Simulation summary

According to DFT-r2SCAN, hexagonal ScFe3Si2 (P6/mmm) has a states at the Fermi level per eV per atom of its element (Sc 3d) of 0.18, a states at the Fermi level per eV per atom of its element (Fe 3d) of 0.21 and a states at the Fermi level per eV per atom of its element (Si 3p) of 0.063.

At the DFT-r2SCAN level, Mg2Nb2Ir3 (R-3m) shows a states at the Fermi level per eV per atom of its element (Nb 4d) of 0.42 and a states at the Fermi level per eV per atom of its element (Ir 5d) of 0.23.

According to DFT-r2SCAN, tetragonal ScAl2Si (I4/mmm) has a states at the Fermi level per eV per atom of its element (Sc 3d) of 0.46, a states at the Fermi level per eV per atom of its element (Al 3p) of 0.17 and a states at the Fermi level per eV per atom of its element (Si 3p) of 0.15.

According to DFT-r2SCAN, tetragonal LaFeBN (P4/nmm) has a states at the Fermi level per eV per atom of its element (La 5d) of 0.24, a states at the Fermi level per eV per atom of its element (La 4f) of 0.056, a states at the Fermi level per eV per atom of its element (Fe 3d) of 0.35, a states at the Fermi level per eV per atom of its element (B 2p) of 0.29 and a states at the Fermi level per eV per atom of its element (N 2p) of 0.13.

According to DFT-r2SCAN, WPd12Zn3 (P4/mmm) has a states at the Fermi level per eV per atom of its element (W 5d) of 0.61, a states at the Fermi level per eV per atom of its element (Pd 4d) of 0.69 and a states at the Fermi level per eV per atom of its element (Zn 3d) of 0.012.

According to DFT-r2SCAN, RhIr3ZnB3 (Pmmm) has a states at the Fermi level per eV per atom of its element (Rh 4d) of 0.46, a states at the Fermi level per eV per atom of its element (Ir 5d) of 0.39, a states at the Fermi level per eV per atom of its element (Zn 3d) of 0.010 and a states at the Fermi level per eV per atom of its element (B 2p) of 0.12.

According to r2SCAN+rVV10, trigonal TaW2Se2S4 (P3m1) has a states at the Fermi level per eV per atom of its element (Ta 5d) of 0.74, a states at the Fermi level per eV per atom of its element (W 5d) of 0.017, a states at the Fermi level per eV per atom of its element (Se 4p) of 0.17 and a states at the Fermi level per eV per atom of its element (S 3p) of 0.006.

At the DFT-r2SCAN level, ScNiIn5 (P4/mmm) shows a states at the Fermi level per eV per atom of its element (Sc 3d) of 0.70, a states at the Fermi level per eV per atom of its element (Ni 3d) of 0.51, a states at the Fermi level per eV per atom of its element (In 5s) of 0.099 and a states at the Fermi level per eV per atom of its element (In 5p) of 0.24.

At the DFT-r2SCAN level, tetragonal ZrPd9In2 (P4/mmm) shows a states at the Fermi level per eV per atom of its element (Zr 4d) of 0.34, a states at the Fermi level per eV per atom of its element (Pd 4d) of 0.40, a states at the Fermi level per eV per atom of its element (In 5s) of 0.14 and a states at the Fermi level per eV per atom of its element (In 5p) of 0.15.

At the DFT-r2SCAN level, tetragonal La2MgAu3Al4 (P-4m2) shows a states at the Fermi level per eV per atom of its element (La 5d) of 0.88, a states at the Fermi level per eV per atom of its element (La 4f) of 0.088, a states at the Fermi level per eV per atom of its element (Au 5d) of 0.091 and a states at the Fermi level per eV per atom of its element (Al 3p) of 0.45.

At the r2SCAN+rVV10 level, monoclinic Sr4Ga2Bi5 (P2/m) shows a states at the Fermi level per eV per atom of its element (Sr 4d) of 0.22, a states at the Fermi level per eV per atom of its element (Ga 4s) of 0.055, a states at the Fermi level per eV per atom of its element (Ga 4p) of 0.26, a states at the Fermi level per eV per atom of its element (Bi 6s) of 0.031 and a states at the Fermi level per eV per atom of its element (Bi 6p) of 0.44.

According to DFT-r2SCAN, orthorhombic FeGaAl (Pmmm) has a states at the Fermi level per eV per atom of its element (Fe 3d) of 0.16, a states at the Fermi level per eV per atom of its element (Ga 4s) of 0.005, a states at the Fermi level per eV per atom of its element (Ga 4p) of 0.039 and a states at the Fermi level per eV per atom of its element (Al 3p) of 0.038.

According to DFT-r2SCAN, tetragonal Sc2NbMn5B2 (P4/mbm) has a states at the Fermi level per eV per atom of its element (Sc 3d) of 0.49, a states at the Fermi level per eV per atom of its element (Nb 4d) of 0.36, a states at the Fermi level per eV per atom of its element (Mn 3d) of 0.56 and a states at the Fermi level per eV per atom of its element (B 2p) of 0.13.

At the DFT-r2SCAN level, ScCoNiSi2 (I-4m2) shows a states at the Fermi level per eV per atom of its element (Sc 3d) of 0.58, a states at the Fermi level per eV per atom of its element (Co 3d) of 0.56, a states at the Fermi level per eV per atom of its element (Ni 3d) of 0.32 and a states at the Fermi level per eV per atom of its element (Si 3p) of 0.20.

At the DFT-r2SCAN level, tetragonal SrNi2Cu4 (I4/mmm) shows a states at the Fermi level per eV per atom of its element (Sr 4d) of 0.41, a states at the Fermi level per eV per atom of its element (Ni 3d) of 1.03 and a states at the Fermi level per eV per atom of its element (Cu 3d) of 0.11.

At the DFT-r2SCAN level, monoclinic Sr2Ru2Si2C (C2/m) shows a states at the Fermi level per eV per atom of its element (Sr 4d) of 0.24, a states at the Fermi level per eV per atom of its element (Ru 4d) of 0.37, a states at the Fermi level per eV per atom of its element (Si 3p) of 0.21 and a states at the Fermi level per eV per atom of its element (C 2p) of 0.14.

At the DFT-r2SCAN level, cubic Sc2CoGa (Fm-3m) shows a states at the Fermi level per eV per atom of its element (Sc 3d) of 0.51, a states at the Fermi level per eV per atom of its element (Co 3d) of 0.20, a states at the Fermi level per eV per atom of its element (Ga 4s) of 0.010 and a states at the Fermi level per eV per atom of its element (Ga 4p) of 0.092.

At the DFT-r2SCAN level, orthorhombic VPd4Pt3 (Immm) shows a states at the Fermi level per eV per atom of its element (V 3d) of 1.50, a states at the Fermi level per eV per atom of its element (Pd 4d) of 0.87 and a states at the Fermi level per eV per atom of its element (Pt 5d) of 0.83.

According to r2SCAN+rVV10, trigonal Cs2BaTa6O3Br15 (P-31c) has a states at the Fermi level per eV per atom of its element (Ba 5d) of 0.063, a states at the Fermi level per eV per atom of its element (Ta 5d) of 1.31, a states at the Fermi level per eV per atom of its element (O 2p) of 0.23 and a states at the Fermi level per eV per atom of its element (Br 4p) of 0.095.

According to DFT-r2SCAN, Ca3Pt8Ag (R3m) has a states at the Fermi level per eV per atom of its element (Ca 3d) of 0.22, a states at the Fermi level per eV per atom of its element (Pt 5d) of 0.56 and a states at the Fermi level per eV per atom of its element (Ag 4d) of 0.024.

At the r2SCAN+U level, trigonal Ba3ZnFe2O9 (P-3m1) shows a states at the Fermi level per eV per atom of its element (Ba 5d) of 0.023, a states at the Fermi level per eV per atom of its element (Zn 3d) of 0.031, a states at the Fermi level per eV per atom of its element (Fe 3d) of 0.10 and a states at the Fermi level per eV per atom of its element (O 2p) of 0.53.

At the r2SCAN+rVV10 level, tetragonal CaLa4Se5 (I4/m) shows a states at the Fermi level per eV per atom of its element (Ca 3d) of 0.25, a states at the Fermi level per eV per atom of its element (La 5d) of 0.82, a states at the Fermi level per eV per atom of its element (La 4f) of 0.19 and a states at the Fermi level per eV per atom of its element (Se 4p) of 0.057.

According to DFT-r2SCAN, tetragonal Pd8In2S (P4/mmm) has a states at the Fermi level per eV per atom of its element (Pd 4d) of 0.23, a states at the Fermi level per eV per atom of its element (In 5s) of 0.12, a states at the Fermi level per eV per atom of its element (In 5p) of 0.085 and a states at the Fermi level per eV per atom of its element (S 3p) of 0.46.

At the DFT-r2SCAN level, orthorhombic BaCu2Zn (Pmmn) shows a states at the Fermi level per eV per atom of its element (Ba 5d) of 1.05, a states at the Fermi level per eV per atom of its element (Cu 3d) of 0.11 and a states at the Fermi level per eV per atom of its element (Zn 3d) of 0.010.